Task: estimate the r²SCAN result for an O atom (bonded to 1 In and 3 Zn; 2.75 Å from the defect) at an O vacancy holding two H (charge +2; as one H on metal and a hydroxyl; the missing O was bonded to 1 In, 1 Ga and 1 Zn; nearest metals Zn at 1.9 Å, In at 2.1 Å, Ga at 2.7 Å, Zn at 3.4 Å and Zn at 3.4 Å) in low-density non-crystalline InGaZnO4 (mass density 5.53 g/cm³) (remark: not checked against measurements; a learned potential made the glass; without the cell's charged background, about 0.2 eV higher per unit of positive charge; with the core hole its sign may differ).
Answer: initial-state O 1s core-level shift (CLS) from the mean O binding energy in the defect-free film 0.03 eV and initial-state O 1s core-level shift (CLS) from the same atom's binding energy in the pristine structure 0.07 eV

Task: estimate the HSE06 ΔSCF on r2SCAN geometries result for an O atom (neighbours Zn at 2.07 Å (which has 4 O), In at 2.15 Å (5 O), In at 2.26 Å (5 O), In at 2.35 Å (6 O)) in a-In–Ga–Zn–O with cation ratio In:Ga:Zn = 2:1:1 (defect-free, melt-quenched sample 5) (remark: not checked against measurements; a learned potential made the glass).
Answer: core-electron binding energy shift ΔCEBE of O 1s from the O mean in the defect-free film -0.09 eV

Q: What does GGA-PBEsol give for Ru_Ir at the 1/2⟨110⟩ edge dislocation in iridium in Fm-3m (dislocation with b = 1/2⟨110⟩ lying along ⟨112⟩ in the (111) slip plane, defect–image distance 9.4 Å along the line) (remark: the same calculation in r2SCAN missed its lab check in other metals)?
A: The defect–dislocation interaction energy, with attraction counted as positive is 0.08 eV.

Q: What does ωB97M-V/SMD//B3LYP-D4 give for the aqueous cleavage of the In-O bond of In(OH)2(H2O)-OGa(OH)2(H2O) (a cluster model of an oxide of In, Ga, Zn or Sn, such as IGZO or ITO) by HF (3 further explicit waters, etchant at 1 mol/L, a path on which the metal first binds the new group) (remark: this method missed its lab check; the metal has fewer neighbors than in many solids, so may react far more easily than its film; the metal may hold too few waters; ωB97M-V's barriers on metals are below measured ones; forms with a further bridge, which can be much lower, were left out)?
A: The ΔG‡(25 °C, largest rise from reactants or any earlier minimum) is 42.0 kJ/mol and the log10 of the per-bond transition state theory rate in s⁻¹ at 25 °C in 1 M etchant is 5.4.

Q: What does ωB97M-V without VV10//ωB97X-D3(BJ) give for gaseous FeCp(SiH3)(CO)2 (name: dicarbonyl(cyclopentadienyl)(silyl)iron) (remark: not checked against measurements)?
A: The orientationally averaged static electronic polarizability is 19.8 Å3.

Task: estimate the rev-vdW-DF2 result for Al(CH3CH(CH2)CH3)3I* → Al(CH3CH(CH2)CH3)3* + I* on the Al-terminated θ-CuAl2(001) surface (remark: this method missed its lab check).
Answer: activation barrier relative to the adsorbed reactant 0.44 eV

Q: What does r²SCAN give for H at the Σ7 (21-30)[0001] STGB of Ru (hcp) (interstitial segregant, 3.28 atoms/nm² of boundary)?
A: The min. H-Ru interatomic distance, d_min is 1.89 Å, the Bader charge on the hydrogen solute is -0.22 e and the normal expansion relative to the clean grain boundary is 0.06 Å.

Q: What does r2SCAN + a Boltzmann size-effect model give for D022 Al3Ti in I4/mmm ((111) top surface, current in that plane and perpendicular to [1-10], single crystal with fully diffuse surfaces, D022 structure) (remark: not checked against measurements; its bulk resistivity comes from a calculation that missed its lab check)?
A: The ρ_film (5 nm, 295 K) is 23.8 uOhm cm, the ρ_film (10 nm, 295 K) is 17.2 uOhm cm and the ρ_film (20 nm, 295 K) is 13.6 uOhm cm.

Q: What does HSE06 ΔSCF on r2SCAN+rVV10 geometries give for a Si atom (in C6H15O3Si; bonded to 3 O, and to Si of the surface) of the adsorbed product of the step Si-H* + Si(OEt)4 → Si-Si(OEt)3* + EtOH on Si(100)-(2×1), with one H on each dimer atom (coverage 0.85 per nm²) (remark: its lab check passed, but had no case like this; the product may have lower forms)?
A: The Si 2p3/2 XPS peak position on a binding-energy scale zeroed at the adsorbate-free surface's vacuum level and calibrated with one measured line is 106.01 eV and the Si 2p3/2 BE shift from the substrate signal is 2.10 eV.

Task: estimate the PBE0-D3(BJ) result for the gas-phase reaction TiCl3(acac) → TiCl3 + acac (acac: acetylacetonato).
Answer: closest Ti···O distance to the leaving ligand in the undissociated reactant 1.911 Å, longest Ti-O contact to the leaving ligand before dissociation, in the reactant 2.011 Å, sum of Wiberg-Mayer bond orders to the leaving ligand 1.12, Σq_Bader over the atoms of the leaving ligand, reactant state -0.54 e and bond snapping energy (electronic, unrelaxed fragments) 488 kJ/mol

Task: estimate the r2SCAN ΔSCF on r2SCAN+rVV10 geometries result for a surface Hf atom (bonded to 6 O, and to Cl of the adsorbate; 1.3 Å below the adsorbate-free surface's top heavy atom) beside reacted Si(nPr)Cl3 (split into C3H7Cl2Si (on O) and Cl (on Hf)) on a-HfO2 functionalized with OH at 6.7 groups/nm² (surface coverage 0.84 nm⁻²) (remark: its lab check passed, but had no case like this; one small patch, and a learned potential made the glass; other products may be lower; less sure for a transition metal in a compound).
Answer: Hf 4f7/2 BE shift from the substrate signal 0.93 eV, initial-state part of BE(Hf 4f7/2) − BE(substrate Hf 4f7/2) 0.76 eV and final-state term of ΔEB(Hf 4f7/2) relative to the substrate peak 0.17 eV

Task: estimate the r2SCAN+rVV10//rev-vdW-DF2 result for atomic H adsorbed on Mo(110) precovered with 2.3 PhEt per nm² (1.75 nm² cell, PhEt: ethylbenzene) (remark: the same calculation in rev-vdW-DF2 missed its lab check on clean surfaces; the clean surface's cell may differ in width).
Answer: adsorption energy difference from the bare surface (positive if weaker) 0.03 eV

Task: estimate the transition-state theory on rev-vdW-DF2//r2SCAN+rVV10 result for tetrakis(dimethylamido)hafnium adsorbed on a full inhibitor layer of ethanethiol (bound by EtSH → C2H5S* + ½ H2; 6.1 per nm²) on pristine W(110) (surface cell area 1.48 nm², p = 10 Pa) (remark: not checked against measurements; with estimated vibrations).
Answer: base-10 logarithm of the equilibrium fractional coverage of the intact adsorbate at 250 °C, without reactions -12.0

Task: estimate the LAK on r2SCAN geometries result for a Ga atom (bonded to 5 O at 1.88 to 2.31 Å) in a-In–Ga–Zn–O with cation ratio In:Ga:Zn = 2:2:1 (defect-free, melt-quenched sample 6) (remark: such values missed their lab check; a learned potential made the glass).
Answer: ⁷¹Ga quadrupolar coupling constant C_Q -10.3 MHz

Q: What does HSE06-D3(BJ)//r2SCAN+rVV10 give for the etch step *AlF2 + HF(g) → *AlF2-F + H (on 1 O) (HF splitting its H-F bond) on fluorinated α-Al2O3(0001), with 5.1 terminal F and 5.1 bridging F per nm² (1.37 nm² cell) (remark: not checked against measurements; a higher saddle may lie on the way; other bonds change too; the product isn't quite the equation's)?
A: The activation energy of the reverse reaction is 0.27 eV.

Q: What does transition-state theory with Eckart tunneling on r2SCAN-D4//ωB97X-D3(BJ) give for the ligand redistribution SiH2I2(g) + BH3(g) → SiH3I(g) + BH2I(g) (remark: not checked against measurements)?
A: The base-10 logarithm of the limiting high-pressure rate constant k∞ in cm³ molecule⁻¹ s⁻¹ at 100 °C is -17.3, the base-10 logarithm of the limiting high-pressure rate constant k∞ in cm³ molecule⁻¹ s⁻¹ at 200 °C is -16.5, the base-10 logarithm of the limiting high-pressure rate constant k∞ in cm³ molecule⁻¹ s⁻¹ at 300 °C is -15.9 and the base-10 logarithm of the limiting high-pressure rate constant k∞ in cm³ molecule⁻¹ s⁻¹ at 400 °C is -15.5.

Q: What does rev-vdW-DF2//r2SCAN+rVV10 give for the etch step *OH + *OH → *O + H2O(g) (H2O forming from OH and a neighbouring OH; once the site has reacted with 2 HBr) on bare (001) face of tetragonal-phase SrTiO3, terminated by a TiO2 plane (1.21 nm² supercell) (remark: not checked against measurements; other bonds change too; the initial surface may have a lower form)?
A: The reaction energy to separated products at the most favourable site found is 1.26 eV.

Task: estimate the rev-vdW-DF2 on r2SCAN+rVV10 geometries result for single Ir atom on free-standing monolayer 1H-MoS2 with a V_MoS3 vacancy complex (one Mo and three neighbouring S, cut from the upper face) (remark: the same calculation in r2SCAN+rVV10 missed its lab check; the top is a crossing of two electronic states).
Answer: energy of the transition state for crossing the sheet, with the free atom as zero -8.21 eV and ETS for penetration vs. adatom on the pristine sheet -4.76 eV

Task: estimate the LAK on r2SCAN geometries result for a Zn atom (bonded to 4 O at 1.93 to 2.35 Å) in a-In–Ga–Zn–O with cation ratio In:Ga:Zn = 1:2:1 (defect-free, melt-quenched sample 1) (remark: such values missed their lab check; a learned potential made the glass).
Answer: nuclear quadrupole coupling constant C_Q of ⁶⁷Zn 38.9 MHz

Task: estimate the binary-encounter-Bethe (BEB) theory on Hartree-Fock orbitals with an ωB97M-V threshold result for gaseous Hf(SiCl3)Cl3 (name: trichloro(trichlorosilyl)hafnium) (remark: not checked against measurements; Hartree-Fock's electronic state may differ from DFT's).
Answer: k_ion (Maxwellian electrons, kBT = 2 eV) 3.4e-16 m³/s, k_ion (Maxwellian electrons, kBT = 3 eV) 3.5e-15 m³/s, k_ion (Maxwellian electrons, kBT = 5 eV) 2.7e-14 m³/s and k_ion (Maxwellian electrons, kBT = 10 eV) 1.6e-13 m³/s

Task: estimate the transition-state theory on rev-vdW-DF2//r2SCAN+rVV10 result for the etch step *Ti + *OH + HCl(g) → *Ti-Cl + H2O(g) (HCl turning OH into H2O; once the site has reacted with 1 HCl) on bare anatase TiO2(101) (1.16 nm² cell) (remark: not checked against measurements; the barrier may be largely the molecule's release from another site; the products lie above the transition state).
Answer: log10 of the rate in s⁻¹ at which a free site reacts over the barrier with the gas at 1 Torr, 25 °C 4.2, log10 of the rate in s⁻¹ at which a free site reacts over the barrier with the gas at 1 Torr, 250 °C 3.5, log10 of the rate in s⁻¹ at which a free site reacts over the barrier with the gas at 1 Torr, 600 °C 3.2, log10 k_ads→TS (s⁻¹) at 25 °C, adsorbed state as reactant 4.4, log10 k_ads→TS (s⁻¹) at 250 °C, adsorbed state as reactant 8.1 and log10 k_ads→TS (s⁻¹) at 600 °C, adsorbed state as reactant 10.1

Task: estimate the ωB97M-V//ωB97X-D3(BJ) result for gaseous CI4 (name: tetraiodomethane).
Answer: I 5p character of the excess-electron orbital in the relaxed anion 65 %, C 2s character of the excess-electron orbital in the relaxed anion 30 %, residual weight of the relaxed anion's extra-electron orbital after projecting out the occupied free-atom shells 4 % and excess-electron orbital RMS radius (optimised anion) 2.7 Å

Q: What does PBE0-D3(BJ)//ωB97X-D3(BJ) give for the gas-phase dissociative ionization e⁻ + GeCl2(NMe2) → GeCl2 + NMe2⁺ + 2 e⁻ (remark: not checked against measurements; a ground state's spin is unsure; the ion is taken intact, though it has a lower isomer)?
A: The thermodynamic threshold (T = 0 K) is 9.94 eV.

Task: estimate the RPBE//rev-vdW-DF2 result for the reaction AlH2I* → AlHI* + H* on Al/Ni-terminated NiAl(110) (remark: the top lies below the separated reactants or products).
Answer: activation barrier relative to the adsorbed reactant -0.01 eV and transition-state energy relative to the gas-phase reactant -1.48 eV

Task: estimate the HSE06 on r2SCAN geometries result for an O atom (bonded to 2 In and 1 Zn; 2.79 Å from the defect) at an O vacancy holding one H (charge +1; as H on metal; the missing O was bonded to 1 In and 3 Zn; nearest metals Zn at 2.0 Å, In at 2.1 Å, Zn at 2.4 Å, Zn at 2.5 Å and Zn at 3.4 Å) in a-In–Ga–Zn–O with cation ratio In:Ga:Zn = 3:1:2 (remark: such values missed their lab check; a learned potential made the glass).
Answer: NQCC C_Q for ¹⁷O 4.86 MHz

Q: What does r2SCAN+rVV10 give for MgCp2 adsorbed on bare C54-TiSi2(001) (adsorbed as the whole molecule, 0.64 per square nanometre) (remark: partly dissociated, with a bond stretched by over 18%; the thin slab distorts; the surface is metastable, as it has a lower form)?
A: The q_ads (Bader, net) is 0.03 e and the change in work function on adsorption (ΔΦ) is -0.15 eV.

Task: estimate the rev-vdW-DF2 result for substitutional Ge on one Si site 0.5 Å below the Si-terminated (112) surface of tetragonal MoSi2 (remark: this method missed its lab check on pure metals).
Answer: substitutional formation energy E_form (Ge supplied by solid germanium, Si removed to solid silicon) 0.03 eV and ΔE_seg (this site minus the equivalent site at 4.4 Å depth) -0.55 eV

Task: estimate the PBE0-D3(BJ) result for gaseous [BMe2(NH2)]2.
Answer: dipole moment 0.00 D, energy of the highest-lying occupied molecular orbital -7.58 eV, calculated ΔE_HOMO-LUMO 7.20 eV, E_ZPE 567.1 kJ/mol, standard molar entropy at 298 K 396 J/(mol K) and harmonic wavenumber of the most intense infrared absorption 1095 cm^-1

Q: What does LAK on r2SCAN geometries give for an In atom (bonded to 6 O; 3.33 Å from the defect) at interstitial H (charge -1; as a hydroxyl; nearest metals Zn at 2.7 Å, In at 2.7 Å, In at 2.8 Å, Zn at 2.8 Å and In at 3.0 Å) in amorphous oxide of In and Zn in the atomic ratio 1:1 (remark: such values missed their lab check, which had only other elements; a learned potential made the glass; it may ionize in a larger cell; metals trap two of the electrons, and in HSE06 such forms are almost never as stable as charge +1; includes a lasting rearrangement of the glass)?
A: The C_Q(¹¹⁵In) is 250 MHz.

Task: estimate the r²SCAN result for N_O-F complex near the a-Al2O3/a-InGaZnO4 interface (6.5 Å deep in a-InGaZnO4, measured from interface 1) (remark: one site in one model; a metastable level in HSE06; the glass itself may hold the carrier; the same calculation in HSE06 missed its lab check).
Answer: Fermi level above the amorphous InGaZnO4 VBM at which charge states -1 and -2 have equal formation energy 1.07 eV

Q: What does ωB97M-V//ωB97X-D3(BJ) give for Br⁺ fragment ion production via e⁻ + MoClBr4 → MoClBr3 + Br⁺ + 2e⁻ in the gas phase (remark: not checked against measurements)?
A: The thermodynamic threshold (T = 0 K) is 12.68 eV.

Q: What does PBE0-D3(BJ) give for the gas-phase reaction Rh(hfac)(chd) → Rh(hfac) + chd (chd: 1,3-cyclohexadiene, hfac: hexafluoroacetylacetonato) (remark: not checked against measurements; a ground state's spin is unsure)?
A: The bond dissociation enthalpy, ΔH_298 is 312.7 kJ/mol and the reaction entropy ΔSr (298 K, 1 bar) is 213 J/(mol K).